Simulation summary

[r2SCAN] RbAmO2F2 [R-3m]: formation energy per atom = -2.88 eV per atom